Q: What does harmonic transition-state theory on r2SCAN+rVV10//rev-vdW-DF2 give for *CH3N(CH2)CH2CH2N → *CH2N(CH2)CH2CH2N + *H on the Co/Si-terminated CoSi2(110) facet (remark: the same calculation in rev-vdW-DF2 missed its lab check on barriers)?
A: The log10 of the forward rate constant in s⁻¹ at 200 °C is 2.7, the log10 of the forward rate constant in s⁻¹ at 300 °C is 4.5, the log10 of the forward rate constant in s⁻¹ at 400 °C is 5.7 and the log10(k_rev/s⁻¹) at 300 °C, per site at unit coverages is 5.4.

Task: estimate the harmonic transition-state theory on RPBE//rev-vdW-DF2 result for the SiH3SiHSiH3–H bond-breaking step Si3H8* → SiH3SiHSiH3* + H* on Si-terminated t-WSi2(112) with 9.6 CO nm⁻² preadsorbed (supercell area of 1.24 nm²) (remark: the surface itself rearranges; the layer rearranges into a lower form than its reference; the layer has a lower arrangement that the search missed; counts from the reactant's rearranged layer; the top may be too high, as its layer is in a higher form than the reactant's; the search may have missed a lower arrangement of the layer; may include a further rebuilding of the surface; the layer is metastable; the reactant is unbound in this method, so this means little).
Answer: log10 of the forward rate constant in s⁻¹ at 200 °C -14.2, log10 of the forward rate constant in s⁻¹ at 300 °C -9.7 and log10 of the forward rate constant in s⁻¹ at 400 °C -6.5

Task: estimate the harmonic transition-state theory on r2SCAN+rVV10//rev-vdW-DF2 result for the reaction AlI* → Al* + I* on Al-terminated Ni2Al3(10-11) (remark: the same calculation in rev-vdW-DF2 missed its lab check on barriers).
Answer: log10 of the forward rate constant in s⁻¹ at 200 °C 10.1, log10 of the forward rate constant in s⁻¹ at 300 °C 10.5, log10 of the forward rate constant in s⁻¹ at 400 °C 10.8, log10(k_rev/s⁻¹) at 300 °C, per site at unit coverages 6.1 and common logarithm of the reaction probability per molecule striking the surface from the gas at 300 °C 0.0

Task: estimate the harmonic transition-state theory on rev-vdW-DF2 result for the reaction C2H5* → C2H4* + H* on Al/Cu-terminated θ-CuAl2(101) (remark: this method missed its lab check on barriers).
Answer: log10 of the forward rate constant in s⁻¹ at 200 °C -0.5, log10 of the forward rate constant in s⁻¹ at 300 °C 1.8, log10 of the forward rate constant in s⁻¹ at 400 °C 3.4 and log10(k_rev/s⁻¹) at 300 °C, per site at unit coverages 7.1

Q: What does harmonic transition-state theory on RPBE//rev-vdW-DF2 give for the reaction Mo(N(CH3)2)4* → Mo(CH3NCH2)(N(CH3)2)3* + H* on Mo(110) precovered with 14.3 Al per nm² (1.75 nm² cell) (remark: the barrier may be too high, as the path starts above the reactants' lowest state; may be too fast, as any rise to the separated fragments isn't counted)?
A: The log10 of the forward rate constant in s⁻¹ at 200 °C is 0.1, the log10 of the forward rate constant in s⁻¹ at 300 °C is 2.3, the log10 of the forward rate constant in s⁻¹ at 400 °C is 3.8 and the common logarithm of the reaction probability per molecule striking the surface from the gas at 300 °C is -14.2.

Q: What does harmonic transition-state theory on RPBE//rev-vdW-DF2 give for the cleavage of SiH2Cl2* into SiH2Cl* and Cl* on the (100) face of Co/Si-terminated CoSi predosed with 1.3 iPr-amd per square nanometre (1.56 nm² cell, iPr-amd: N,N'-diisopropylacetamidinate) (remark: it may split as it lands; the barrier may be too high, as the path starts above the reactants' lowest state)?
A: The log10 of the forward rate constant in s⁻¹ at 200 °C is 6.2, the log10 of the forward rate constant in s⁻¹ at 300 °C is 7.4 and the log10 of the forward rate constant in s⁻¹ at 400 °C is 8.2.

Q: What does harmonic transition-state theory on rev-vdW-DF2 give for the reaction MoI2* → MoI* + I* on Si-terminated Mo5Si3(110) (remark: this method missed its lab check on barriers; the barrier may be too low, as DFT didn't follow the whole path)?
A: The log10 of the forward rate constant in s⁻¹ at 200 °C is -3.3, the log10 of the forward rate constant in s⁻¹ at 300 °C is -0.5, the log10 of the forward rate constant in s⁻¹ at 400 °C is 1.5 and the log10(k_rev/s⁻¹) at 300 °C, per site at unit coverages is 4.5.

Task: estimate the harmonic transition-state theory on r2SCAN+rVV10//rev-vdW-DF2 result for the reaction SiCl4* → SiCl3* + Cl* on Si-terminated NbSi2(10-12) precovered with 9.1 Cl per nm² (1.53 nm² cell) (remark: the same calculation in rev-vdW-DF2 missed its lab check on clean surfaces' barriers; the surface itself rearranges; the layer rearranges into a lower form than its reference; the layer has a lower arrangement that the search missed; the barrier may be too high, as the path starts above the reactants' lowest state; counts from the reactant's rearranged layer; the top may be too high, as its layer is in a higher form than the reactant's; the search may have missed a lower arrangement of the layer; may include a further rebuilding of the surface; the barrier may be too low, as DFT didn't follow the whole path; may be too fast, as any rise to the separated fragments isn't counted).
Answer: log10 of the forward rate constant in s⁻¹ at 200 °C -11.9, log10 of the forward rate constant in s⁻¹ at 300 °C -7.6 and log10 of the forward rate constant in s⁻¹ at 400 °C -4.5

Q: What does harmonic transition-state theory on optB88-vdW//rev-vdW-DF2 give for CO loss from adsorbed Rh(hfac)(CO)2, Rh(hfac)(CO)2* → Rh(hfac)(CO)* + CO*, on Rh(211) at an Al precoverage of 5.6 nm⁻² (1.78 nm² cell, hfac: hexafluoroacetylacetonate) (remark: the same calculation in rev-vdW-DF2 missed its lab check on clean surfaces' barriers; it may split as it lands; may be too fast, as any rise to the separated fragments isn't counted)?
A: The log10 of the forward rate constant in s⁻¹ at 200 °C is 10.1, the log10 of the forward rate constant in s⁻¹ at 300 °C is 10.6 and the log10 of the forward rate constant in s⁻¹ at 400 °C is 10.9.

Q: What does harmonic transition-state theory on rev-vdW-DF2 give for the reaction Ru(EtCp)2* → Ru(EtCp)* + (EtCp)* on Ru(10-15) precovered with 5.9 O per nm² (supercell area of 1.69 nm²) (remark: this method missed its lab check on clean surfaces' barriers; the layer rearranges into a higher form than its reference, and a lower one may exist; an adsorbate's ring lies on the surface, and has nearly left its metal; an adsorbed state may be short-lived; the search may have missed a lower arrangement of the layer; may be too fast, as any rise to the separated fragments isn't counted)?
A: The log10 of the forward rate constant in s⁻¹ at 200 °C is 7.7, the log10 of the forward rate constant in s⁻¹ at 300 °C is 8.7 and the log10 of the forward rate constant in s⁻¹ at 400 °C is 9.4.

Q: What does harmonic transition-state theory on rev-vdW-DF2 give for SiFI3* → SiFI2* + I* on Si-terminated HfSi(210) (b < c < a) (remark: this method missed its lab check on barriers; an adsorbate has partly split; it probably has a faster way to split; no saddle, as the path falls straight to the products)?
A: The log10 of the forward rate constant in s⁻¹ at 200 °C is 11.7, the log10 of the forward rate constant in s⁻¹ at 300 °C is 11.7 and the log10 of the forward rate constant in s⁻¹ at 400 °C is 11.8.

Q: What does harmonic transition-state theory on rev-vdW-DF2 give for the reaction Ta((CH3)3CN)(N(CH3)2)2(NH2)* + H* → Ta((CH3)3CN)(N(CH3)2)(NH2)* + HN(CH3)2* on N-terminated ε-TaN(10-11) (remark: this method missed its lab check on barriers)?
A: The log10 of the forward rate constant in s⁻¹ at 200 °C, per site at unit coverages is -6.7, the log10 of the forward rate constant in s⁻¹ at 300 °C, per site at unit coverages is -3.1 and the log10 of the forward rate constant in s⁻¹ at 400 °C, per site at unit coverages is -0.5.

Q: What does harmonic transition-state theory on r2SCAN+rVV10//rev-vdW-DF2 give for the reaction Ir(EtCp)(cod)* → Ir(cyclo[C(CHCH3)CHCHCHCH])(cod)* + H* on Ir(211) precovered with 5.5 H per nm² (1.82 nm² cell, cod: 1,5-cyclooctadiene) (remark: the same calculation in rev-vdW-DF2 missed its lab check on clean surfaces' barriers; an adsorbate's ring lies on the surface, and has nearly left its metal; may be too fast, as any rise to the separated fragments isn't counted)?
A: The log10 of the forward rate constant in s⁻¹ at 200 °C is 7.5, the log10 of the forward rate constant in s⁻¹ at 300 °C is 8.4 and the log10 of the forward rate constant in s⁻¹ at 400 °C is 9.1.

Q: What does harmonic transition-state theory on RPBE//rev-vdW-DF2 give for the dissociation of adsorbed SiHCl3 into adsorbed SiCl3 and H on CH2CHCH2-precovered Ni/Si-terminated NiSi(111) (1.7 CH2CHCH2/nm²) (supercell area of 1.16 nm²) (remark: may be too fast, as any rise to the separated fragments isn't counted; the reactant is unbound in this method, so this means little)?
A: The log10 of the forward rate constant in s⁻¹ at 200 °C is 7.4, the log10 of the forward rate constant in s⁻¹ at 300 °C is 8.2 and the log10 of the forward rate constant in s⁻¹ at 400 °C is 8.7.

Q: What does harmonic transition-state theory on RPBE//rev-vdW-DF2 give for the reaction Al(N(CH3)2)(iPr-amd)* → Al(N(CH3)2)* + iPr-amd* on Al/Cu-terminated η2-CuAl(001) (axes b < c < a) (iPr-amd: N,N'-diisopropylacetamidinate) (remark: the barrier may be too low, as DFT didn't follow the whole path; DFT didn't follow the whole path)?
A: The log10 of the forward rate constant in s⁻¹ at 200 °C is -2.2, the log10 of the forward rate constant in s⁻¹ at 300 °C is 0.3, the log10 of the forward rate constant in s⁻¹ at 400 °C is 2.1 and the log10(k_rev/s⁻¹) at 300 °C, per site at unit coverages is 1.2.

Q: What does harmonic transition-state theory on rev-vdW-DF2 give for SiH2I2(ads) → SiH2I(ads) + I(ads) on Mo3Si(110) (Si termination, O precoverage 17.0 nm⁻²) (supercell area of 1.35 nm²) (remark: this method missed its lab check on clean surfaces' barriers; the surface itself rearranges; the layer rearranges into a lower form than its reference; it may split as it lands; the layer has a lower arrangement that the search missed; counts from the reactant's rearranged layer; the top may be too high, as its layer is in a higher form than the reactant's; the search may have missed a lower arrangement of the layer; may include a further rebuilding of the surface; only an estimate, as no saddle converged)?
A: The log10 of the forward rate constant in s⁻¹ at 200 °C is -1.3, the log10 of the forward rate constant in s⁻¹ at 300 °C is 1.2 and the log10 of the forward rate constant in s⁻¹ at 400 °C is 2.9.

Task: estimate the harmonic transition-state theory on optB88-vdW//rev-vdW-DF2 result for the MoSi2(10-11) surface reaction SiBr3Cl* → SiBr2Cl* + Br* (hexagonal crystal structure, Si-terminated slab) (remark: the same calculation in rev-vdW-DF2 missed its lab check on barriers; the surface itself rearranges).
Answer: log10 of the forward rate constant in s⁻¹ at 200 °C 6.8, log10 of the forward rate constant in s⁻¹ at 300 °C 7.9, log10 of the forward rate constant in s⁻¹ at 400 °C 8.6, log10(k_rev/s⁻¹) at 300 °C, per site at unit coverages -0.6 and common logarithm of the reaction probability per molecule striking the surface from the gas at 300 °C -3.9

Task: estimate the harmonic transition-state theory on r2SCAN+rVV10//rev-vdW-DF2 result for the HF* → F* + H* step on ZrSi2(021) terminated by Si (axes c < a < b) (remark: the same calculation in rev-vdW-DF2 missed its lab check on barriers).
Answer: log10 of the forward rate constant in s⁻¹ at 200 °C 13.0, log10 of the forward rate constant in s⁻¹ at 300 °C 13.1, log10 of the forward rate constant in s⁻¹ at 400 °C 13.0, log10(k_rev/s⁻¹) at 300 °C, per site at unit coverages -2.2 and common logarithm of the reaction probability per molecule striking the surface from the gas at 300 °C 0.0

Task: estimate the harmonic transition-state theory on RPBE//rev-vdW-DF2 result for the reaction MoH2Cp2* → MoH2(Cp)* + (Cp)* on Mo/N-terminated β-Mo2N(001) (remark: an adsorbate's ring lies on the surface, and has nearly left its metal; it probably has a faster way to split).
Answer: log10 of the forward rate constant in s⁻¹ at 200 °C 13.0, log10 of the forward rate constant in s⁻¹ at 300 °C 13.1 and log10 of the forward rate constant in s⁻¹ at 400 °C 13.1

Task: estimate the harmonic transition-state theory on optB88-vdW//rev-vdW-DF2 result for the reaction Al(CH3)* + H* → Al* + CH4* on Al/Ru-terminated RuAl(110) (remark: the same calculation in rev-vdW-DF2 missed its lab check on barriers).
Answer: log10 of the forward rate constant in s⁻¹ at 200 °C, per site at unit coverages -5.8, log10 of the forward rate constant in s⁻¹ at 300 °C, per site at unit coverages -2.6, log10 of the forward rate constant in s⁻¹ at 400 °C, per site at unit coverages -0.3 and log10(k_rev/s⁻¹) at 300 °C, per site at unit coverages 1.3

Q: What does harmonic transition-state theory on RPBE//rev-vdW-DF2 give for the reaction TiCpCl3* → Ti(cyclo[CCHCHCHCH])Cl3* + H* on Si-terminated C54-TiSi2(111) precovered with 17.6 Ti per nm² (supercell area of 1.36 nm²) (remark: the program warned about an electronic state; an adsorbed state may be short-lived; it may split as it lands; only an estimate, as no saddle converged; may be too fast, as any rise to the separated fragments isn't counted; further bonds break past the saddle)?
A: The log10 of the forward rate constant in s⁻¹ at 200 °C is 9.3, the log10 of the forward rate constant in s⁻¹ at 300 °C is 10.0 and the log10 of the forward rate constant in s⁻¹ at 400 °C is 10.5.

Task: estimate the harmonic transition-state theory on optB88-vdW//rev-vdW-DF2 result for the reaction AlCpI2* → AlI2* + (Cp)* on Al-terminated D023-ZrAl3(110) (remark: the same calculation in rev-vdW-DF2 missed its lab check on barriers).
Answer: log10 of the forward rate constant in s⁻¹ at 200 °C 8.5, log10 of the forward rate constant in s⁻¹ at 300 °C 9.2, log10 of the forward rate constant in s⁻¹ at 400 °C 9.6, log10(k_rev/s⁻¹) at 300 °C, per site at unit coverages 7.8 and common logarithm of the reaction probability per molecule striking the surface from the gas at 300 °C 0.0

Task: estimate the harmonic transition-state theory on r2SCAN+rVV10//rev-vdW-DF2 result for the splitting of SiH3N(CH3)2* into N(CH3)2* and SiH3* on the scandium/silicon-terminated (010) face of ScSi (c the shortest axis, b the longest) (remark: the same calculation in rev-vdW-DF2 missed its lab check on barriers; the saddle has no imaginary mode on a rigid slab).
Answer: log10 of the forward rate constant in s⁻¹ at 200 °C 9.6, log10 of the forward rate constant in s⁻¹ at 300 °C 10.5, log10 of the forward rate constant in s⁻¹ at 400 °C 11.1, log10(k_rev/s⁻¹) at 300 °C, per site at unit coverages 7.4 and common logarithm of the reaction probability per molecule striking the surface from the gas at 300 °C 0.0